DFT results

Compound, Case, Method, Remark, Bond dissociation energy at 0 K [eV]
the gas-phase dissociation CoF(CO) → Co(CO) + F, -, B2GP-PLYP-D3(BJ)//ωB97X-D3(BJ), not checked against measurements, 5.80
"the gas-phase dissociation 1,3-C4H6 → C2H3 + C2H3", "parent molecule: 1,3-butadiene", CCSD(T)//ωB97X-D3(BJ), not checked against measurements, 4.90
gas-phase dissociation SiMe → Si + CH3, -, ωB97M-V//ωB97X-D3(BJ), not checked against measurements, 3.03
the gas-phase dissociation RuI(CO)4 → RuI(CO)3 + CO, -, r2SCAN-D4//ωB97X-D3(BJ), not checked against measurements, 1.39
the gas-phase dissociation WFCl5 → WFCl4 + Cl, -, ωB97M-V//ωB97X-D3(BJ), not checked against measurements, 1.99
LuF + O channel of gas-phase LuOF dissociation, -, PBE0-D3(BJ)//ωB97X-D3(BJ), not checked against measurements, 5.09
gas-phase dissociation Hacac → CH3C(O)CHC(CH2)OH + H, parent molecule: acetylacetone (enol), r2SCAN-D4//ωB97X-D3(BJ), not checked against measurements, 3.68
gas-phase dissociation MoCl5(OMe2) → MoCl5 + Me2O, -, B2GP-PLYP-D3(BJ)//ωB97X-D3(BJ), not checked against measurements, 0.72
the gas-phase dissociation Ti(OtBu)2 → Ti(OtBu) + OtBu, -, PBE0-D3(BJ)//ωB97X-D3(BJ), not checked against measurements; a ground state's spin is unsure, 5.08
gas-phase dissociation SiEt3Cl → SiEt2Cl + C2H5, -, PBE0-D3(BJ)//ωB97X-D3(BJ), not checked against measurements, 3.61
RuH(CO) → RuH + CO (gas phase), -, B2GP-PLYP-D3(BJ)//ωB97X-D3(BJ), not checked against measurements, 2.37
SnH2(NH2) → SnH2 + NH2 (gas phase), -, B2GP-PLYP-D3(BJ)//ωB97X-D3(BJ), not checked against measurements, 2.05
Rh(NH2)(OAc)2 → Rh(OAc)2 + NH2 (gas phase), -, r2SCAN-D4//ωB97X-D3(BJ), not checked against measurements, 2.07
the gas-phase dissociation PtMe(cod) → PtMe + cod, "cod: 1,5-cyclooctadiene", r2SCAN-D4//ωB97X-D3(BJ), not checked against measurements, 2.58
gas-phase dissociation SiF(NMe2) → SiF + NMe2, -, PBE0-D3(BJ)//ωB97X-D3(BJ), not checked against measurements, 4.03
gas-phase dissociation Ga(tBu)3 → Ga(tBu)2 + tBu, -, r2SCAN-D4//ωB97X-D3(BJ), not checked against measurements, 2.19
gas-phase dissociation Hf(NMe2)2(OMe) → Hf(NMe2)(OMe) + NMe2, -, PBE0-D3(BJ)//ωB97X-D3(BJ), not checked against measurements, 3.76
gas-phase dissociation Rh(MeCp) → Rh + MeCp, -, B2GP-PLYP-D3(BJ)//ωB97X-D3(BJ), not checked against measurements; a ground state's spin is unsure; an atom's spin-orbit lowering may be too small, 3.15
PtO + Cl channel of gas-phase PtOCl dissociation, -, CCSD(T)//ωB97X-D3(BJ), not checked against measurements; some of this molecule's thresholds have a large triples correction; a ground state's spin is unsure, 3.30
the gas-phase dissociation GaFCl → GaF + Cl, -, PBE0-D3(BJ)//ωB97X-D3(BJ), not checked against measurements, 1.95
SiCl2(PH3) → SiCl2 + PH3 (gas phase), -, PBE0-D3(BJ)//ωB97X-D3(BJ), not checked against measurements, 0.47
gas-phase dissociation GeMe4 → GeMe3 + CH3, -, r2SCAN-D4//ωB97X-D3(BJ), not checked against measurements, 3.17
BCl(OH2) + Cl channel of gas-phase BCl2(OH2) dissociation, -, PBE0-D3(BJ)//ωB97X-D3(BJ), "not checked against measurements; a ligand is only loosely held, with no true bond", 4.01
the gas-phase dissociation AlBrI → AlI + Br, -, r2SCAN-D4//ωB97X-D3(BJ), not checked against measurements, 2.77